Calculated properties

rutile tin(IV) oxide (No. 136), molybdenum at the tin position (Mo_Sn), charge +2, atom: Sn with 6 O at 2.02 to 2.18 Å, 3.2 Å from the defect by PBEsol ΔSCF on r2SCAN geometries (remark: such values missed their lab check, which had only other elements) -> binding-energy shift of the Sn 3d photoemission peak from its position in the defect-free material 0.92 eV
TMA adsorbed on Si(100)-(2×1) with one Cl on each dimer atom, adsorbed as the whole molecule, 0.85 per square nanometre by r2SCAN+rVV10 (remark: at best metastable, as a reacted form is lower in r2SCAN+rVV10) -> smallest interatomic distance between non-bonded adsorbate Al and surface Cl atoms 2.96 Å
β-trisilicon tetranitride, beryllium at the silicon position (Be_Si) by DD-RSH-CAM -> acceptor level (0/−) above Ev 1.42 eV, acceptor level (0/−) below Ec 5.46 eV, double acceptor level (−/2−) above Ev 2.33 eV, double acceptor level (−/2−) below Ec 4.56 eV
splitting of a free NiCl2 molecule into neutral NiCl and Cl fragments by PBE0-D3(BJ)//ωB97X-D3(BJ) (remark: not checked against measurements) -> BDE at 0 K 3.90 eV
gas-phase dissociation Ir(acac)(cod) → Ir(cod) + acac, acac: acetylacetonato, cod: 1,5-cyclooctadiene by B2GP-PLYP-D3(BJ)//ωB97X-D3(BJ) (remark: not checked against measurements) -> BDE at 0 K 5.33 eV
180° polarization domain wall on (10-10) in wurtzite-structure Al0.667Mg0.167Hf0.167N, zigzag-type IDB*, one random solid-solution snapshot, N = 216 sites by r2SCAN+rVV10 (remark: not checked against measurements) -> domain wall energy density 179 mJ/m², mean ΔEDW,mig (flat wall, single step) 314 mJ/m²
a-InGaZnO (In:Ga:Zn = 2:2:1), In atom (bonded to 6 O at 2.05 to 2.47 Å), quenched structure 8, no defects by r2SCAN with semicore states (remark: such values missed their lab check, which had only other elements; a learned potential made the glass; the sign means little, as η is near 1) -> C_Q(¹¹⁵In) 221 MHz
PtAl (No. 198), free-standing [100] nanowire (d = 0.48 nm), 6 atoms per unit cell, composition Al3Pt3, T = 300 K, transport along the wire axis by r2SCAN (remark: not checked against measurements; partly reconstructed from the ideal cut) -> ballistic conductance 3.00 G₀, Sharvin conductance per unit area 1.30 ×10¹⁵ S/m², ballistic conductance per unit area relative to bulk 6.45, electrical conductivity normalized to the bulk value for the same constant relaxation time 10.9
SiGe (F-43m) at a substitutional Ga doping level of 2.2×10²⁰ cm⁻³ (Ge-site dopant fraction x = 0.926%), non-SOC calculation, ordered alloy host at its undoped r2SCAN lattice constants, periodic neutral impurity array by r2SCAN (remark: not checked against measurements) -> relative band velocity at EF (doped/undoped, with the dopant-array band-folding correction) 0.99, spectral weight of the band crossing EF after unfolding 95 %, gallium admixture in the band at the Fermi energy 1.7 %, wavefunction weight of the undoped band on the replaced atom at kF 0.6 %
gaseous SnF2(OH), name: difluoro(hydroxo)tin by ωB97M-V without VV10//ωB97X-D3(BJ) (remark: not checked against measurements) -> isotropic static electronic polarizability 6.41 Å^3
Mn-substituted polar orthorhombic ZrO2 with Mn on 6.25% of cation sites and 3.12% of the O sites vacant to compensate it, zero external stress, random alloy modelled by one Zr30Mn2O62 SQS by r2SCAN -> mean static k value at fixed strain 25.4, static dielectric tensor component ε11 at fixed strain, with 1 along the long axis a 21.5, ε22^S (static) 26.5, static dielectric constant along the polar c axis at fixed strain 28.3
clean (0001) surface of ruthenium, H2O adsorbed on a full inhibitor layer of acetic acid (bound by AcOH → C2H3O2* + ½ H2; 7.6 per nm²), 1.57 nm² surface unit cell, gas-phase pressure of 10 Pa by transition-state theory on optB88-vdW//r2SCAN+rVV10 (remark: r2SCAN+rVV10 missed its lab check on layers' densities and losses; includes a rearrangement of the surface) -> common logarithm of the fraction of sites occupied by the intact molecule at equilibrium at 250 °C, disregarding reactions -9.4
Mo3Al (Pm-3n) by RPBE on rescaled r2SCAN geometries (remark: not checked against measurements) -> area-normalised bulk conductance in the ballistic limit ([010] direction, 300 K) 0.564 ×10¹⁵ S/m²
the reaction SiClN(CH3)2* → SiN(CH3)2* + Cl* on Si-terminated C49-TiSi2(021) (axes a < c < b) by optB88-vdW//rev-vdW-DF2 (remark: not checked against measurements) -> reaction energy for separately adsorbed reactants and products -0.41 eV
hydroxylated anatase TiO2(001) with 4.7 terminal OH/nm², reaction O-H* + SiCl4 → O-SiCl3* + HCl (first ligand exchange), 1.28 nm² surface cell by RPBE//r2SCAN+rVV10 (remark: not checked against measurements; a more strongly bound state lies off this path) -> reactant adsorption energy (negative if bound) 0.24 eV
low-density non-crystalline InGaZnO4 (mass density 4.75 g/cm³), Ga atom (bonded to 4 O; 3.94 Å from the defect) at interstitial H (charge +1; as a hydroxyl; nearest metals Ga at 2.5 Å, Ga at 2.7 Å, In at 2.8 Å, Ga at 3.3 Å and Ga at 3.9 Å) by HSE06 on r2SCAN geometries (remark: such values missed their lab check; a learned potential made the glass; includes a lasting rearrangement of the glass) -> quadrupole interaction constant C_Q of the ⁷¹Ga nucleus 13.7 MHz
hydroxylated MgO(111) with 6.6 of its 13.1 bridging OH groups per nm² replaced by Cl, 0.92 nm² surface cell by HSE06//r2SCAN+rVV10 -> vacuum potential energy step change from the unmodified surface, relative to the deep-slab potential 3.76 eV
4H-carborundum, cobalt at the silicon position (Co_Si), 4H polytype, charge 0, spin 1/2, on the hexagonal site of Si, about Cs symmetry, nucleus: C with 4 Si at 1.87 to 1.89 Å, 4.76 Å from the atom with the most spin by r2SCAN on HSE06 geometries (remark: may be spin-contaminated) -> Voronoi spin population of the atom 0.010 electrons
a-HfO2 with an OH site density of 6.7 sites/nm², reaction O-H* + HfI4 → O-HfI3* + HI at a full inhibitor layer of aniline (bound by aniline + OH* → C6H6N* + H2O; 4.2 per nm²), less one molecule per cell,, 1.19 nm² supercell by HSE06-D3(BJ)//r2SCAN+rVV10 (remark: not checked against measurements; one patch of a glass that a learned potential made) -> ΔE‡ relative to the separated reactants -0.33 eV, barrier height measured from the adsorbed state 0.77 eV, change in transition-state energy on inhibition, inhibited minus uninhibited, most favourable site on each surface 2.28 eV, ΔE_rxn (separated reactants → adsorbed products) -1.04 eV, net reaction energy with reactants and products at infinite separation -1.54 eV
gaseous ZrH2, name: zirconium dihydride by CCSD(T)//ωB97X-D3(BJ) (remark: not checked against measurements) -> ionization energy without geometry relaxation 7.02 eV, adiabatic IP 6.97 eV, adiabatic electron affinity EA_ad 0.86 eV, first VDE of the corresponding monoanion 0.88 eV
(11-20) face of alpha-AlF3, reaction Al* + 3 F* + CO(g) → Al vacancy + AlF3(CO)(g) at a top Al atom (originally bonded to 5 F), 1.39 nm² surface cell by r2SCAN+rVV10 (remark: not checked against measurements) -> overall reaction energy per removed atom 3.54 eV
HF-induced splitting of the Si–N bond in a water-solvated silicon nitride cluster (Si(NH2)(OH)2-N(SiH3)2), 3 additional explicit H₂O, etchant at 1 mol L⁻¹, associative reaction path by LC-ωPBE-D3(BJ)/SMD//B3LYP-D4 (remark: this method missed its lab check; the change with temperature is unreliable; probably overstates the barrier, as another protonated group would leave first; a lower path may exist; ωB97M-V's Si-N barriers are far below those from measured etch rates) -> lg(k/s⁻¹) per bond from Eyring theory at 80 °C and c(etchant) = 1 mol/L 1.7
gallium monoarsenide, diffusion of interstitial silicon, path: the lowest for long-range travel, charge +2 by r2SCAN (remark: this method missed its lab check) -> diffusion barrier at -1.5% volume change under isotropic (hydrostatic) strain 1.037 eV, diffusion barrier at +1.5% volume change under isotropic (hydrostatic) strain 0.974 eV, migration energy at -2% biaxial strain in the (001) plane for the most favorable orientation 0.968 eV, migration energy at +2% biaxial strain in the (001) plane for the most favorable orientation 0.910 eV, diffusion barrier for the most favourable orientation under uniaxial [110] loading, strain -1% 0.952 eV, diffusion barrier for the most favourable orientation under uniaxial [110] loading, strain +1% 0.910 eV
polar Pca2₁ phase of Hf0.5Zr0.5O2 doped with N on 6.25% of anion sites and compensated by vacancies on 3.12% of O sites, cell and ions relaxed to zero stress, single Hf16Zr16O58N4 SQS cell, single-domain state, 1 along the long axis, 3 along P measured from the fluorite phase by LDA (remark: not checked against measurements; the polar phase is strongly distorted) -> elastic tensor component C44 69 GPa, elastic tensor component C55 75 GPa, elastic tensor component C66 102 GPa